Calculated properties

Formula	Space group	Method	ΔEf [eV atom⁻¹]
VPd2Ag	P4/mmm	r2SCAN meta-GGA	-0.2
IrRh2Pt12	I4/m	GGA-PBEsol	0.0